{"formula": "Si2SnGe", "sg": "P-4m2", "case": "1/1 SL", "xc": "MACE-MPA-0 (machine-learned potential)", "V/N [Å3/atom]": 24.5}
{"formula": "TiHfI5Br", "sg": "Cm", "case": "1/1 SL", "xc": "HSE06+D3(BJ)", "remark": "doubtful", "net magnetic moment μ [μ_B/atom]": 0.25}
{"formula": "VAg2", "sg": "C2/m", "xc": "LAK", "calculated band gap [eV]": 0.00}
{"formula": "Y2H2ClI3", "sg": "P3m1", "xc": "LDA", "direction-averaged hole mass mh (harmonic mean) [m_e]": 1.192}
{"formula": "KBaSb", "sg": "P63/mmc", "xc": "vdW-DF-C09", "effective mass of electrons [m_e]": 0.25}
{"formula": "FrZnAs (francium zinc arsenide)", "sg": "P-6m2", "xc": "HSE12s", "bulk modulus K [GPa]": 31}
{"formula": "Mn-Pt-Ni compound Mn2PtNi3", "sg": "P4/mmm", "xc": "PBEsol+DMFT", "largest long-lived d-shell local moment in the paramagnetic state [μ_B]": 3.453, "highest instantaneous on-site magnetic moment of the d electrons [μ_B]": 3.628}
{"formula": "Sc3InSe3S3", "sg": "R3", "case": "1 + 1 superlattice", "xc": "HSE06", "V/N [Å3/atom]": 23.0}
{"formula": "ZrTiPt2Si4 (zirconium titanium platinum silicide)", "sg": "Amm2", "case": "1/1 SL", "xc": "vdW-DF2", "calculated band gap [eV]": 0.00}
{"formula": "Sc2Se3", "case": "sheet, two layers, turned 180°, Se over a deeper Se", "xc": "PET-MAD-S 1.6+D3(BJ) (machine-learned potential)", "interlayer binding energy of the bilayer [J/m2]": 0.342}
{"formula": "CaScCuSe3", "sg": "P21/m", "xc": "LAK", "remark": "doubtful: it includes the strain energy of another functional's geometry", "ΔEf [eV/atom]": -1.55}
{"formula": "Sr-Hg-Ga compound Sr4Hg3Ga", "sg": "Pmm2", "xc": "HSE06", "V/N [Å3/atom]": 33.6}
{"formula": "KRbCu2C4", "sg": "P4/mmm", "case": "1 + 1 superlattice", "xc": "HSE06", "V/N [Å3/atom]": 24.5}
{"formula": "GeP", "case": "sheet, two layers, parallel, P over Ge", "xc": "r2SCAN", "VBM depth below vacuum [eV]": 5.48}
{"formula": "Ir-Ni-Au compound Ir3NiAu", "sg": "P2/m", "case": "1/1 SL", "xc": "PET-OMat-S (machine-learned potential)", "ΔEf [eV/atom]": 0.18}
{"formula": "AgCuTh2P2O2", "sg": "P-4m2", "xc": "SevenNet-l3i5 (machine-learned potential)", "V/N [Å3/atom]": 16.7}
{"formula": "TaSeS", "sg": "R3m", "case": "1/1 SL", "xc": "rev-vdW-DF2", "V/N [Å3/atom]": 20.6}
{"formula": "Ag-Au compound AgAu", "sg": "Pmma", "case": "1/1 SL", "xc": "PBEsol", "density of states N(E) averaged over approximately EF ± 0.4 eV [states/eV per atom]": 0.287, "polycrystalline shear modulus in the Voigt-Reuss-Hill approximation [GPa]": 36.01, "modulus of elasticity (Hill average) [GPa]": 99.79, "Voigt-Reuss-Hill Poisson ratio ν_VRH": 0.386, "longitudinal wave speed cL in a polycrystal [km/s]": 3.583, "transverse sound velocity vt of the polycrystalline aggregate [km/s]": 1.546}
{"formula": "VGeO2", "sg": "R-3m", "xc": "HSE06", "calculated band gap [eV]": 0.00}
{"formula": "Mg4ZnSiAl4", "sg": "Pmmm", "case": "1 + 1 superlattice", "xc": "HSE06", "V/N [Å3/atom]": 18.3}
{"formula": "cobalt distannide", "sg": "I4/mcm", "xc": "LDA", "calculated band gap [eV]": 0.00}
{"formula": "Pd2B (palladium boride)", "sg": "Pnnm", "xc": "PBEsol", "density of states N(E) averaged over approximately EF ± 0.4 eV [states/eV per atom]": 0.265, "polycrystalline shear modulus in the Voigt-Reuss-Hill approximation [GPa]": 49.72, "modulus of elasticity (Hill average) [GPa]": 137.8, "Voigt-Reuss-Hill Poisson ratio ν_VRH": 0.385, "longitudinal wave speed cL in a polycrystal [km/s]": 5.169, "transverse sound velocity vt of the polycrystalline aggregate [km/s]": 2.232}
{"formula": "TiWRu6Al4", "sg": "Pmma", "case": "2 + 2 superlattice", "xc": "PET-MAD-S 1.6 (machine-learned potential)", "polycrystalline shear modulus in the Voigt-Reuss-Hill approximation [GPa]": 107.4, "modulus of elasticity (Hill average) [GPa]": 274.0, "Voigt-Reuss-Hill Poisson ratio ν_VRH": 0.276, "longitudinal wave speed cL in a polycrystal [km/s]": 6.041, "transverse sound velocity vt of the polycrystalline aggregate [km/s]": 3.362, "Debye characteristic temperature from elastic data [K]": 464.9}
{"formula": "LaZnSi (lanthanum zinc silicide)", "sg": "I41md", "xc": "r2SCAN", "ΔEf [eV/atom]": -0.71}